{"compound": "hafnon (HfSiO4)", "system": "defect pair of N incorporated on the O sublattice and F incorporated on the O sublattice, charge -1, spin 1/2, about Cs symmetry, nucleus: Si with 4 O at 1.64 to 1.68 Å and 1 Si at 2.64 Å, 2.64 Å from the atom with the most spin", "method": "r2SCAN on HSE06 geometries", "remark": "this charge is never the stable one; the isotropic part lacks core polarization", "isotropic ²⁹Si hyperfine coupling a [MHz]": -40.4, "axial ²⁹Si hyperfine coupling b (A∥ = a + 2b) [MHz]": -11.6}
{"compound": "4H-SiC", "system": "Be incorporated on the C sublattice, 4H polytype, charge -1, spin 1/2, on the quasi-cubic site of C, about Cs symmetry, nucleus: Si with 4 C at 1.86 to 1.90 Å, 4.81 Å from the atom with the most spin, mean of 2 alike", "method": "HSE06 hybrid DFT", "remark": "the isotropic part lacks core polarization", "isotropic ²⁹Si hyperfine coupling a [MHz]": -7.57, "axial ²⁹Si hyperfine coupling b (A∥ = a + 2b) [MHz]": -1.01}